Calculated properties

At the r²SCAN+rVV10 level, Rb₅HfS₄ (Pmmn) shows a total magnetic moment per atom of 0.00 μB per atom.
At the GW (G0W0@r²SCAN) level, La₅InS₈ (I-4) shows a computed energy gap of 1.83 eV.
At the r²SCAN+U level, BaCoIrO6 (P312) shows a Vzz(Ir) of -41.1 ×10²¹ V/m², an electric field gradient asymmetry η at the iridium nucleus of 0.06, an absolute value of eQV_zz/h at the iridium nucleus of 810 MHz and a highest nuclear quadrupole resonance frequency of iridium of 405 MHz.
According to r2SCAN, PbGa₂O₄ (Ama2) has an rms displacement u_rms of Pb along [100] at T = 298 K of 0.114 Å, a b-axis RMS displacement of Pb at 298 K of 0.091 Å, a u_rms,∥c(Pb, 298 K) of 0.101 Å, an rms displacement u_rms of Ga along [100] at T = 298 K of 0.088 Å, a b-axis RMS displacement of Ga at 298 K of 0.086 Å and a u_rms,∥c(Ga, 298 K) of 0.077 Å.
At the r²SCAN with spin–orbit coupling level, Ba122 (I4/mmm) shows a magnetic anisotropy constant K of 0.28 MJ/m³ and an anisotropy energy E_ani of 0.094 meV per magnetic atom.
At the DD-RSH-CAM level, the magnesium self-interstitial (Mgᵢ) in Mg₄ZnO₅ (C2/m) (remark: further charges may be stable) shows a (2+/+) level relative to the valence band maximum of 5.13 eV, a (2+/+) level's depth below the conduction band minimum of 2.17 eV, a (+/0) level relative to the valence band maximum of 5.81 eV and a (+/0) level's depth below the conduction band minimum of 1.49 eV.
According to r2SCAN, Ca₄AgZn₂ (I4/mmm) has a ρλ product along the least favorable axis of 18.3 ×10⁻¹⁶ Ω m².
At the r²SCAN+U shifted to the HSE06 gap level, CoF3 (P3121) shows a long-wavelength limit of the optical refractive index n∞ of 1.63, an optical permittivity ε_opt of 2.64, a real refractive index (589 nm) of 1.67, a long-wavelength refractive-index anisotropy of 0.015, a birefringence Δn at 589 nm of 0.017 and an Abbe value of 20. Experimentally, CoF3 (R-3c) has a refractive index of 1.703 (at 589 nm, middle principal value).
According to r2SCAN, CoAuSe₂ (P6₃/mmc) has an absolute value of eQV_zz/h at the gold nucleus of 541 MHz and a highest nuclear quadrupole resonance frequency of gold of 270 MHz.
At the r²SCAN+U level, Ca₂CoRuO₆ (P-1) shows a computed smallest valence-to-conduction band separation at the same k-point of 1.06 eV.
At the HSE06 level, the oxygen self-interstitial (Oᵢ) in Ga₄SiO₈ (C2/m) shows a (2+/+) level relative to the valence band maximum of 0.63 eV and a (2+/+) level's depth below the conduction band minimum of 3.96 eV.
At the r2SCAN level, sodium scandium diphosphate (P2₁/c) shows an electron Fröhlich coupling constant of 13.0.
At the r2SCAN level, Os-189 Mossbauer data on K₃OsO₄(OH)₂ (P2₁/m) shows an Os quadrupole coupling constant of -8.77 mm/s, a Vzz(Os) of -12.3 ×10²¹ V/m² and an electric field gradient asymmetry η at the osmium nucleus of 0.64.
At the r2SCAN level, Au-197 Mossbauer data on AgAuNb₂Se₄ (P-3m1) shows a gold quadrupole splitting Δ of -3.77 mm/s, a Vzz(Au) of -35.6 ×10²¹ V/m² and an electric field gradient asymmetry η at the gold nucleus of 0.00.
According to HSE06 with a spin-orbit shift, monolayer W₀.₂₅Mo₀.₇₅Te₂ stacked on monolayer PbI₂ has a computed energy gap of the bottom layer of 2.450 eV and a computed energy gap of the top layer of 1.328 eV.
According to HSE06 with spin–orbit coupling, Bi₂Ge₃Te₆ (R3m) has an intrinsic Seebeck coefficient along the a axis at 600 K of -13 uV/K, an intrinsic Seebeck coefficient along the a axis at 900 K of -16 uV/K, a c-axis Seebeck coefficient αc (undoped, T = 300 K) of -77 uV/K, a c-axis Seebeck coefficient αc (undoped, T = 600 K) of -64 uV/K and a c-axis Seebeck coefficient αc (undoped, T = 900 K) of -54 uV/K.
According to r2SCAN, Ru₂RhPt (Pmma) has a Vzz(Pt) of 3.27 ×10²¹ V/m² and an electric field gradient asymmetry η at the platinum nucleus of 0.27.
At the r²SCAN+rVV10 level, α-germanium telluride shows a Ge root mean square displacement (1D RMSD) at 298 K of 0.116 Å and a Te root mean square displacement (1D RMSD) at 298 K of 0.103 Å.
According to r2SCAN, Sc₂Mg₂Ir₄B (I4/mmm) has a Vzz(Ir) of 33.2 ×10²¹ V/m², an electric field gradient asymmetry η at the iridium nucleus of 0.14, an absolute value of eQV_zz/h at the iridium nucleus of 654 MHz and a highest nuclear quadrupole resonance frequency of iridium of 328 MHz.
According to r2SCAN, MgHfIr2 (P4/mmm) has an absolute value of eQV_zz/h at the hafnium nucleus of 440 MHz, a highest nuclear quadrupole resonance frequency of hafnium of 94.3 MHz, a Vzz(Ir) of 13.2 ×10²¹ V/m², an electric field gradient asymmetry η at the iridium nucleus of 0.41, an absolute value of eQV_zz/h at the iridium nucleus of 261 MHz and a highest nuclear quadrupole resonance frequency of iridium of 134 MHz.
At the r2SCAN level, La₄Ir₂Sb (Cmcm) shows a ΔHf of -0.96 eV/atom.
According to r²SCAN+rVV10, GaAsSeS₃ (P1) has an rms displacement u_rms of Ga along [100] at T = 298 K of 0.108 Å, a b-axis RMS displacement of Ga at 298 K of 0.110 Å, a u_rms,∥c(Ga, 298 K) of 0.107 Å, an rms displacement u_rms of As along [100] at T = 298 K of 0.099 Å, a b-axis RMS displacement of As at 298 K of 0.102 Å and a u_rms,∥c(As, 298 K) of 0.096 Å.
At the HSE06 level, Na₃U₂HfN₆ (C2/m) shows a largest absolute integrated magnetization in any U atomic sphere of 0.95 μB.
According to r²SCAN with HSE06 band edges, a gadolinium-on-yttrium substitution (Gd_Y) in YCuSe₂ (P2/m) (1a site (0, 0, 0), most favorable growth conditions for the defect) has a formation energy in the 0 charge state with the Fermi level at the valence band maximum of 0.03 eV.